We ran r2SCAN+rVV10 on La-doped polar orthorhombic HfO2 (Pca2₁) with La on 12.5% of cation sites and charge-compensating vacancies on 3.12% of O sites (fully relaxed, single Hf28La4O62 SQS) and found that its effective coordination number of La is 7.4, its mean interatomic distance from La to its bonded neighbors is 2.442 angstrom, its effective coordination number of Hf is 6.4, its mean interatomic distance from Hf to its bonded neighbors is 2.124 angstrom, its effective coordination number of O is 3.2 and its mean interatomic distance from O to its bonded neighbors is 2.137 angstrom. We ran r2SCAN+rVV10 on La-doped rutile TiO2 with 2 La replacing Ti and 1 O vacancy per 8 formula units (film orientation: (110), biaxial strain: +2%, space group: P1, configuration: lowest in energy found) (remark: not checked against measurements; the rutile cell is partly reconstructed; for one orientation of the dopants) and found that its effective coordination number of La is 6.1, its maximum atomic displacement of La relative to its ideal position is 0.75 angstrom and its maximum atomic displacement of O relative to its ideal position is 0.83 angstrom. We ran r2SCAN+rVV10 on monoclinic P21/c Hf0.5Zr0.5O2 co-doped with La (6.25%) and Ta (6.25%) on the cation sublattice (coherent with the (001) plane of the polar phase at 0% biaxial strain, in its own most stable orientation, one SQS supercell (Hf14Zr14La2Ta2O64)) and found that its effective coordination number of La is 6.6, its mean interatomic distance from La to its bonded neighbors is 2.350 angstrom, its effective coordination number of Hf is 6.6, its mean interatomic distance from Hf to its bonded neighbors is 2.128 angstrom, its effective coordination number of Zr is 6.7 and its mean interatomic distance from Zr to its bonded neighbors is 2.142 angstrom. When P42/nmc-phase ZrO2 whose cation sites are 6.25% La and whose O sites are 1.56% vacant, the vacancies compensating the dopant (coherent with the (001) plane of the polar phase at -3% biaxial strain, in its own most stable orientation, one SQS supercell (Zr30La2O63)) is calculated with r2SCAN+rVV10, the effective coordination number of La is 7.2, the mean interatomic distance from La to its bonded neighbors is 2.397 angstrom, the effective coordination number of Zr is 6.5, the mean interatomic distance from Zr to its bonded neighbors is 2.132 angstrom, the effective coordination number of O is 3.2 and the mean interatomic distance from O to its bonded neighbors is 2.140 angstrom. We ran r2SCAN+rVV10 on polar orthorhombic (Pca21) Hf0.5Zr0.5O2 with La on 6.25% of the cation sites and compensating vacancies on 1.56% of the O sites ((111) film at +3% biaxial strain, one quasi-random Hf15Zr15La2O63 cell) and found that its effective coordination number of La is 6.6, its mean interatomic distance from La to its bonded neighbors is 2.420 angstrom, its effective coordination number of Hf is 6.5, its mean interatomic distance from Hf to its bonded neighbors is 2.141 angstrom, its effective coordination number of Zr is 6.2 and its mean interatomic distance from Zr to its bonded neighbors is 2.144 angstrom. We ran r2SCAN+rVV10 on P21/c-phase Hf0.5Zr0.5O2 with 3.12% of cation sites La, 3.12% of cation sites Ga and 1.56% of O sites vacant to compensate charge (fully relaxed, single Hf15Zr15LaGaO63 SQS) and found that its effective coordination number of La is 5.9, its mean interatomic distance from La to its bonded neighbors is 2.366 angstrom, its effective coordination number of Hf is 6.6, its mean interatomic distance from Hf to its bonded neighbors is 2.122 angstrom, its effective coordination number of Zr is 6.6 and its mean interatomic distance from Zr to its bonded neighbors is 2.138 angstrom. We ran r2SCAN+rVV10 on P42/nmc-phase HfO2 whose cation sites are 6.25% La and whose O sites are 1.56% vacant, the vacancies compensating the dopant (coherent with the (111) plane of the polar phase at -2% biaxial strain, in its own most stable orientation, one SQS supercell (Hf30La2O63)) (remark: the tetragonal cell is distorted, and is tetragonal only on average) and found that its effective coordination number of La is 7.8, its mean interatomic distance from La to its bonded neighbors is 2.436 angstrom, its effective coordination number of Hf is 6.7, its mean interatomic distance from Hf to its bonded neighbors is 2.131 angstrom, its effective coordination number of O is 3.4 and its mean interatomic distance from O to its bonded neighbors is 2.139 angstrom. When ZrO2 (polar orthorhombic, No. 29) doped with La and Ta on 6.25% and 6.25% of the cation sites respectively ((001) layer biaxially strained by +2%, one Zr28La2Ta2O64 quasirandom cell, no configurational averaging) is calculated with r2SCAN+rVV10, the effective coordination number of La is 6.9, the mean interatomic distance from La to its bonded neighbors is 2.398 angstrom, the effective coordination number of Zr is 6.5, the mean interatomic distance from Zr to its bonded neighbors is 2.154 angstrom, the effective coordination number of Ta is 6.0 and the mean interatomic distance from Ta to its bonded neighbors is 2.033 angstrom. We ran r2SCAN+rVV10 on (La, Al) co-substituted perovskite SrTiO3 (1 La on Sr sites and 1 Al on Ti sites per 4 formula units) (lowest arrangement found, (110) film at -2% biaxial strain, space group Pm) (remark: not checked against measurements; for one orientation of the dopants; its symmetry isn't settled) and found that its effective coordination number of La is 10.9, its maximum atomic displacement of La relative to its ideal position is 0.07 angstrom, its ⟨Ti–X⟩ bond length is 1.930 angstrom, its shortest Ti bond length is 1.888 angstrom, its effective coordination number of Ti is 6 and its maximum atomic displacement of Ti relative to its ideal position is 0.03 angstrom. We ran r2SCAN+rVV10 on P42/nmc-phase Hf0.5Zr0.5O2 whose cation sites are 18.8% La and whose O sites are 4.69% vacant, the vacancies compensating the dopant (fully relaxed, single Hf13Zr13La6O61 SQS) (remark: the tetragonal cell is distorted, and is tetragonal only on average; nearer to cubic than to tetragonal) and found that its effective coordination number of La is 7.6, its mean interatomic distance from La to its bonded neighbors is 2.454 angstrom, its effective coordination number of Hf is 6.6, its mean interatomic distance from Hf to its bonded neighbors is 2.132 angstrom, its effective coordination number of Zr is 6.5 and its mean interatomic distance from Zr to its bonded neighbors is 2.154 angstrom. When the antipolar Pbca polymorph of HfO2 co-substituted with lanthanum (12.5% of metal sites) and titanium (6.25% of metal sites) and compensated by oxygen vacancies (3.12% of oxygen sites) (fully relaxed, single Hf26La4Ti2O62 SQS) is calculated with r2SCAN+rVV10, the effective coordination number of La is 7.2, the mean interatomic distance from La to its bonded neighbors is 2.436 angstrom, the effective coordination number of Hf is 6.6, the mean interatomic distance from Hf to its bonded neighbors is 2.127 angstrom, the effective coordination number of Ti is 4.9 and the mean interatomic distance from Ti to its bonded neighbors is 1.944 angstrom. We ran r2SCAN+rVV10 on TiO2:La,F (rutile, 1 La_Ti + 1 F_O in 8 f.u.) (relaxed to zero stress, lowest-energy configuration sampled, SG P1) (remark: not checked against measurements; the rutile cell is partly reconstructed) and found that its effective coordination number of La is 5.7, its maximum atomic displacement of La relative to its ideal position is 0.50 angstrom, its maximum atomic displacement of O relative to its ideal position is 0.51 angstrom and its maximum atomic displacement of F relative to its ideal position is 0.32 angstrom. We ran r2SCAN+rVV10 on P21/c-phase ZrO2 with 3.12% of cation sites La, 3.12% of cation sites Gd and 1.56% of O sites vacant to compensate charge (fully relaxed, single Zr30LaGdO63 SQS) and found that its effective coordination number of La is 5.8, its mean interatomic distance from La to its bonded neighbors is 2.366 angstrom, its effective coordination number of Zr is 6.6, its mean interatomic distance from Zr to its bonded neighbors is 2.141 angstrom, its effective coordination number of Gd is 6.8 and its mean interatomic distance from Gd to its bonded neighbors is 2.286 angstrom. When monoclinic P21/c ZrO2 co-doped with La (12.5%) and Nb (12.5%) on the cation sublattice (fully relaxed, single Zr24La4Nb4O64 SQS) is calculated with r2SCAN+rVV10, the effective coordination number of La is 6.6, the mean interatomic distance from La to its bonded neighbors is 2.358 angstrom, the effective coordination number of Zr is 6.7, the mean interatomic distance from Zr to its bonded neighbors is 2.149 angstrom, the effective coordination number of Nb is 6.3 and the mean interatomic distance from Nb to its bonded neighbors is 2.042 angstrom. When polar orthorhombic Hf0.5Zr0.5O2 (space group Pca2_1) with 12.5% of the cations replaced by La and 6.25% of the anions replaced by F (fully relaxed, single Hf14Zr14La4O60F4 SQS) is calculated with r2SCAN+rVV10, the effective coordination number of La is 7.1, the mean interatomic distance from La to its bonded neighbors is 2.403 angstrom, the effective coordination number of Hf is 6.6, the mean interatomic distance from Hf to its bonded neighbors is 2.133 angstrom, the effective coordination number of Zr is 6.6 and the mean interatomic distance from Zr to its bonded neighbors is 2.145 angstrom. When tetragonal (P42/nmc) HfO2 with La on 6.25% of the cation sites and Mo on 3.12% of the cation sites (stress-free, one quasi-random Hf29La2MoO64 cell) is calculated with r2SCAN+rVV10 (remark: the tetragonal cell is distorted, and is tetragonal only on average), the effective coordination number of La is 7.8, the mean interatomic distance from La to its bonded neighbors is 2.413 angstrom, the effective coordination number of Hf is 6.6, the mean interatomic distance from Hf to its bonded neighbors is 2.136 angstrom, the effective coordination number of Mo is 4.9 and the mean interatomic distance from Mo to its bonded neighbors is 1.869 angstrom.